Formula  Space group  Case  Method  Result
SnGeO2  -  sheet  DFT-PBEsol  hole mass (harmonic mean over directions) 1.341 m_e
Ge3N4 (trigermanium tetranitride)  No. 220  S_N, 1 out of 16  DFT-PBEsol  computed widest gap near the Fermi level 1.189 eV; computed gap between filled and empty levels 0.000 eV